Simulation summary

1. Ta2N (P-3m1), (10-10) surface, 13.4 Å film: PBE specific surface energy 3.00 J/m2